First-principles data

Ge6SnC (Cm) | GGA-PBEsol | Sn–neighbour distance averaged over the 4 closest atoms 2.626 Å | C–neighbour distance averaged over the 4 closest atoms 2.112 Å